First-principles data

[RPBE] ZrMoN (zirconium molybdenum nitride) in P4/nmm, #129, (001) surface plane: Ead of N using RPBE = 1.47 eV
[r2SCAN, against HSE06's band edges] germanium(IV) sulfide in I-42d, #122, H interstitial defect (H_i): depth of the donor charge transition level from the CBM = 1.44 eV, depth of the defect's deepest level from the nearer band edge = 1.44 eV, acceptor energy level EA measured from the top of the valence band = 2.26 eV, ΔE_form(H_i, q = +1) at the VBM = -0.44 eV